Simulation summary

the reaction HCOOH* + F* → HCOO* + HF* on Mo(110) precovered with 7.1 F per nm², 1.12 nm² cell by rev-vdW-DF2 (remark: the layer rearranges into a higher form than its reference, and a lower one may exist) => O-H distance in the transition state (breaking bond) 1.08 Å, H-F distance in the transition state (forming bond) 1.35 Å, magnitude of the transition state's imaginary frequency (rigid slab) 182 cm-1, net Bader charge on the adsorbate in the transition state -1.41 e, zero-point correction to the forward barrier -0.08 eV
surface reaction CHOH_ads → HCO_ads + H_ads on single-crystal Rh(111) by rev-vdW-DF2 => O-H distance in the transition state (breaking bond) 1.45 Å, magnitude of the transition state's imaginary frequency (rigid slab) 815 cm-1, net Bader charge on the adsorbate in the transition state 0.01 e, zero-point correction to the forward barrier -0.18 eV
hydrogenation of hfac* by CH$_3$OH* to hfacH* and CH$_3$O* on Ir(111), Hhfac: hexafluoroacetylacetone (enol), hfac: hexafluoroacetylacetonate by rev-vdW-DF2 => O-H distance in the transition state (breaking bond) 1.57 Å, O-H distance in the transition state (forming bond) 1.05 Å, magnitude of the transition state's imaginary frequency (rigid slab) 110 cm-1, net Bader charge on the adsorbate in the transition state -1.07 e, zero-point correction to the forward barrier -0.06 eV
the reaction CH3OH* → CH3O* + H* on Mo/N-terminated β-Mo2N(001) by rev-vdW-DF2 => O-H distance in the transition state (breaking bond) 1.33 Å, magnitude of the transition state's imaginary frequency (rigid slab) 1320 cm-1, net Bader charge on the adsorbate in the transition state -0.47 e, zero-point correction to the forward barrier -0.24 eV